Formula; Symmetry; System; Theory; Result
TiZr₃O₈; I4̄2m, no. 121; N_{O}, site 8i at 0.22 0.22 0.41, in the growth that favours it most; r²SCAN with HSE06 band edges; "defect formation energy of the +3 charge state for EF at the valence band edge -3.48 eV; defect formation energy of the +2 charge state for EF at the valence band edge -1.59 eV; defect formation energy of the 0 charge state for EF at the valence band edge 2.89 eV; defect formation energy of the -1 charge state for EF at the valence band edge 4.45 eV"
Ba5P4; Pnma; (001) surface, ending in 2 Ba over 2 Ba and P, from the bulk band edges; r²SCAN+rVV10; VBM depth below vacuum 2.06 eV
rutile GeO₂; -; Ga_{Ge}–N_{O} complex; hybrid DFT (HSE06); "total magnetic moment in charge state -1 1 μ_B; total magnetic moment in charge state -2 0 μ_B"
Ti0.238Hf0.762Te2; P-3m1; random alloy; r²SCAN+rVV10; "mean nearest-neighbor Ti–Te bond distance 2.80 angstrom; mean nearest-neighbor Hf–Te bond distance 2.87 angstrom"
ScHfN2; R-3m; (10-11) surface, ending in Sc over N; DFT (r2SCAN); electron work function 2.99 eV
Ge₇Si₂₅; P1, no. 1; (010) slab, terminated by Ge₂Si₆ over Ge₂Si₆ and GeSi₇, from the bulk band edges; hybrid DFT (HSE06); electron affinity (EA) 4.11 eV
AlMnRu₂; Fm3̄m, no. 225; (100) slab, terminated by MnAl over 2 Ru; DFT (r2SCAN); electron work function 3.41 eV
InGaO3; R-3c; random alloy; DFT (r2SCAN); "mean nearest-neighbor In–O bond distance 2.17 angstrom; mean nearest-neighbor Ga–O bond distance 2.04 angstrom"